Within HSE06//r2SCAN+rVV10, bare buckled-dimer Si(100), p(2×2) cell, following chlorine adsorption to 5.1 × 10¹⁴ cm⁻² (1.18 nm² surface cell) (remark: r2SCAN+rVV10 missed its lab check on level shifts) is found to have a vacuum level shift relative to the unmodified surface, referenced to the electrostatic potential deep in the slab of 0.65 eV.

Within HSE06//r2SCAN+rVV10, Si₀.₅Ge₀.₅(100)-(2×1), one H per dimer atom, with 4.9 H per nm² then replaced by Br (1.23 nm² surface cell) (remark: one random arrangement of the alloy; r2SCAN+rVV10 missed its lab check on level shifts) is found to have a vacuum level shift relative to the unmodified surface, referenced to the electrostatic potential deep in the slab of 0.93 eV.

the restructured bare (010) surface of β-Ga₂O₃ following adsorption of 10.2 molecules of HCl per square nanometer (1.37 nm² surface cell) was studied in RPBE//r2SCAN+rVV10 (remark: a rebuilt layer, which a real surface needn't reach), where its vacuum level shift relative to the unmodified surface, referenced to the electrostatic potential deep in the slab equals 0.11 eV.

Within HSE06//r2SCAN+rVV10, initially bare monoclinic ZrO2(-111), after replacing 10.5 O per nm² by S (1.33 nm² cell) (remark: a rebuilt layer, which a real surface needn't reach) is found to have a vacuum level shift relative to the unmodified surface, referenced to the electrostatic potential deep in the slab of 1.26 eV.

Within rev-vdW-DF2//r2SCAN+rVV10, rearranged F-containing amorphous SiO₂ after replacement of 1.4 O/nm² with 2 F each (1.45 nm² surface cell) (remark: one patch of a glass that a learned potential made) is found to have a vacuum level shift relative to the unmodified surface, referenced to the electrostatic potential deep in the slab of 0.02 eV.

Within rev-vdW-DF2//r2SCAN+rVV10, initially adsorbate-free monoclinic HfO₂(1̄11) after uptake of 3.1 HCl per nm² (1.31 nm² surface cell) (remark: a rebuilt layer, which a real surface needn't reach) is found to have a vacuum level shift relative to the unmodified surface, referenced to the electrostatic potential deep in the slab of 0.67 eV.

Within rev-vdW-DF2//r2SCAN+rVV10, anatase TiO₂(101) following replacement of oxygen by bromine on the bare surface, 2.6 O/nm² removed and 2 Br added per O (1.16 nm² surface cell) is found to have a vacuum level shift relative to the unmodified surface, referenced to the electrostatic potential deep in the slab of 0.69 eV.

fluorinated wurtzite ZnO(0001), with 5.6 bridging F per nm², after adsorbing 0.9 HF per nm² (1.08 nm² cell) was studied in rev-vdW-DF2//r2SCAN+rVV10 (remark: a rebuilt layer, which a real surface needn't reach; the polar slab has an unscreened field), where its vacuum level shift relative to the unmodified surface, referenced to the electrostatic potential deep in the slab equals -0.25 eV.